First-principles data

The reaction Al* + F* + Zn(C2H5)2(g) → Al(C2H5)* + ZnF(C2H5)(g) at a top Al atom (originally bonded to 2 O and 2 F) on am-Al$_2$O$_3$ with 7.2 F per nm² of surface (in-plane supercell area: 1.11 nm2) was studied in r2SCAN+rVV10 (remark: not checked against measurements; one patch of a glass that a learned potential made; the surface is metastable, as it has a lower form), where its ligand uptake energy (negative = exothermic) equals 0.65 eV.

Within r2SCAN+rVV10, the reaction Hf(C2H5)3* + Cl* + C2H6(g) → Hf(C2H5)4* + HCl(g) at a top Hf atom (originally bonded to 4 O and 3 Cl) on chlorine-terminated m-HfO$_2$($\bar{1}$11) with a Cl surface density of 9.2 nm⁻² (in-plane supercell area: 1.31 nm2) (remark: not checked against measurements; includes the strain of a crowded layer; may include a rearrangement of the surface) is found to have a ligand uptake energy (negative = exothermic) of 2.71 eV.

Within ωB97M-V//r2SCAN+rVV10, the reaction Hf(acac)* + F* + Hacac(g) → Hf(acac)2* + HF(g) at a top Hf atom (originally bonded to already come out onto the surface, 6.3 Å from its site, and has 6 F) on fluorinated ($\bar{1}$11) surface of monoclinic HfO$_2$ with 18.3 F atoms per nm² (1.31 nm² supercell with the surface rebuilt) (remark: not checked against measurements; the surface has many rebuilt forms, and lower ones may exist; the surface is metastable, as it has a lower form) is found to have a ligand uptake energy (negative = exothermic) of -0.89 eV.

Within r2SCAN+rVV10, the reaction Zr(OCH3)* + F* + CH3OH(g) → Zr(OCH3)2* + HF(g) at a top Zr atom (originally bonded to 6 F) on ZrF$_4$($\bar{1}$11) in the β phase (in-plane supercell area: 1.80 nm2) (remark: not checked against measurements) is found to have a ligand uptake energy (negative = exothermic) of 0.29 eV.

The reaction Zr(OCH3)2* + F* + Si(CH3)3(OCH3)(g) → Zr(OCH3)3* + SiF(CH3)3(g) at a top Zr atom (originally bonded to 6 F) on β-ZrF4(100) (1.54 nm² cell) was studied in r2SCAN+rVV10 (remark: not checked against measurements; a state may be metastable), where its ligand uptake energy (negative = exothermic) equals -0.08 eV.

The reaction Al(acac)* + F* + Sn(acac)2(g) → Al(acac)2* + SnF(acac)(g) at a top Al atom (originally bonded to 4 F and 2 O) on amorphous AlOF (a-AlOF) (1.39 nm² supercell with the surface rebuilt) was studied in ωB97M-V//r2SCAN+rVV10 (remark: not checked against measurements; a state may be metastable; one site of one small amorphous model), where its ligand uptake energy (negative = exothermic) equals 0.12 eV.

The reaction Hf(CH3)* + F* + CH4(g) → Hf(CH3)2* + HF(g) at a top Hf atom (originally bonded to 6 F) on amorphous HfF$_4$ (a-HfF$_4$) (in-plane supercell area: 1.39 nm2) was studied in RPBE//r2SCAN+rVV10 (remark: not checked against measurements; one site of one small amorphous model), where its ligand uptake energy (negative = exothermic) equals 2.26 eV.

The reaction Al(CH3)* + F* + CH4(g) → Al(CH3)2* + HF(g) at a top Al atom (originally bonded to 5 F) on amorphous AlF$_3$ (a-AlF$_3$) (in-plane supercell area: 1.39 nm2) was studied in ωB97M-V//r2SCAN+rVV10 (remark: not checked against measurements; a state may be metastable; one site of one small amorphous model), where its ligand uptake energy (negative = exothermic) equals 2.97 eV.

Within HSE06-D3(BJ)//r2SCAN+rVV10, the reaction ZnCl2(NMe3)* + NMe3(g) → ZnCl2(NMe3)2* at a top Zn atom (originally bonded to 3 O) on bare (10$\bar{1}$0) face of hexagonal wurtzite ZnO (in-plane supercell area: 1.34 nm2) (remark: not checked against measurements; a state may be metastable) is found to have a ligand uptake energy (negative = exothermic) of -0.57 eV.

Within HSE06-D3(BJ)//r2SCAN+rVV10, the reaction Hf(CH3)3* + F* + Al(CH3)3(g) → Hf(CH3)4* + AlF(CH3)2(g) at a top Hf atom (originally bonded to 6 F) on amorphous HfOF$_2$ (a-HfOF$_2$) (in-plane supercell area: 1.39 nm2) (remark: not checked against measurements; one site of one small amorphous model) is found to have a ligand uptake energy (negative = exothermic) of 0.44 eV.

Within ωB97M-V//r2SCAN+rVV10, the reaction Ga* + pyridine(g) → Ga(py)* (py = pyridine) at a top Ga atom (originally bonded to 3 F and 2 O) on fluorinated β-Ga$_2$O$_3$(010) with 11.6 F/nm² (in-plane supercell area: 1.37 nm2) (remark: not checked against measurements; the surface is metastable, as it has a lower form) is found to have a ligand uptake energy (negative = exothermic) of -2.12 eV.

Within rev-vdW-DF2//r2SCAN+rVV10, the reaction InCl3* + TMEDA(g) → InCl3(TMEDA)* (TMEDA = tetramethylethylenediamine) at a top In atom (originally bonded to 5 O) on clean In$_2$O$_3$(111) surface of the bixbyite phase (in-plane supercell area: 1.78 nm2) (remark: not checked against measurements; a state may be metastable; the last uptake includes an O atom's return to its site) is found to have a ligand uptake energy (negative = exothermic) of -1.78 eV.

Within r2SCAN+rVV10, the reaction Ga* + F* + Hacac(g) → Ga(acac)* + HF(g) at a top Ga atom (originally bonded to 6 F) on GaF3(01-12) at its sixfold site (2.01 nm² cell) (remark: not checked against measurements) is found to have a ligand uptake energy (negative = exothermic) of -1.24 eV.